Calculated properties

formula	space group	system	theory	remark	axial ZFS D_SS from the spin-spin interaction alone [MHz]	magnitude of the spin-spin contribution to the fine-structure parameter E [MHz]
4H-SiC	P6₃mc	complex formed by Be on the Si site and Al on the Si site, 4H polytype, charge -1, spin 1, on the hexagonal site of Si and the hexagonal site of Si, about C1 symmetry	PBEsol on HSE06 geometries	such values missed their lab check; the ground state is unsure; not corrected for spin contamination; values under 150 MHz may be the supercell's	1907	86